1. Rb4AuSb (C2/c): DFT (r2SCAN) Rb 4p PDOS per atom integrated over occupied states 6.0, mean energy of the filled rubidium 4p states measured from the valence band edge -12.37 eV, Au 5d PDOS per atom integrated over occupied states 9.9, mean energy of the filled gold 5d states measured from the valence band edge -3.48 eV, Sb 5s PDOS per atom integrated over occupied states 1.8, mean energy of the filled antimony 5s states measured from the valence band edge -7.28 eV
2. KNb8O14 (Pbam): DFT (r2SCAN) Nb 4d partial density of states at the Fermi level per eV per Nb atom 0.32, O 2p partial density of states at the Fermi level per eV per O atom 0.035
3. Ba5Sr3 (Cmmm): DFT (r2SCAN) Ba 5p PDOS per atom integrated over occupied states 6.0, centre of gravity of the occupied Ba 5p states with respect to the Fermi energy -14.65 eV
4. Sc2ZrFe (Imm2): DFT (r2SCAN) plasma energy 3.23 eV, root mean square (RMS) electron velocity on the Fermi surface 2.89 ×10⁵ m/s, electrical resistivity times electron MFP 14.3 ×10⁻¹⁶ Ω m², minimum plasma energy ħω_p 2.05 eV, ħω_p (max) 3.78 eV, ρ0λ along the best axis 10.0 ×10⁻¹⁶ Ω m²